DFT results

| crystal | space group | case | experimental value | method | remark | result |
|---|---|---|---|---|---|---|
| (110)-oriented zincblende carborundum surface | - | 7.7 Å film, hydrogen-capped | bulk SiC (cubic, F-43m): smallest direct gap = 6.0 eV (300 K) | HSE06@PBE | - | calculated lowest direct band-gap energy E_dir 3.158 eV |
| (001)-oriented FeSi-type ruthenium monosilicide surface | - | 7.0 Å film | - | GGA-PBEsol | - | average nearest-neighbor distance ⟨dNN⟩ 2.412 Å; slab thickness between the outermost nuclei 5.434 Å; shortest interatomic distance 2.402 Å |
| (001)-oriented Co2SbAsSe2 surface | P2_1 | 11.6 Å film | - | GGA-PBEsol | - | average nearest-neighbor distance ⟨dNN⟩ 2.335 Å; slab thickness between the outermost nuclei 10.30 Å; shortest interatomic distance 2.250 Å |
| stannic oxide | P6_422 | - | SnO2 (P42/mnm): band gap = 3.5 eV (approximate) | GGA-PBE | - | calculated band-gap energy 2.0 eV |
| TaSbO5 | Amm2 | Li_i[0] defect, 28-atom cell | - | GGA-PBEsol | - | largest host-atom relaxation distance 0.206 Å |
| dinickel germanide | P6_3/mmc | Si_Ge defect, 1 in 12 | - | GGA-PBEsol | - | average DOS within approximately ±0.4 eV of the Fermi level 0.555 states/eV per atom |
| ordered In0.5Al0.5P0.5Sb0.5 | R3m | V_In[0] defect, 28-atom cell, from the pure elements | - | PW91 | doubtful: it includes the strain energy of another functional's geometry | formation enthalpy 3.6 eV |
| L12 PtNi3 | Pm-3m | (111) surface, 8.4 Å film | - | GGA-PBE | - | average DOS within approximately ±0.2 eV of the Fermi level 1.666 states/eV per atom; spin polarisation near the Fermi level -76.23 %; highest spin moment of any atom 0.813 μ_B |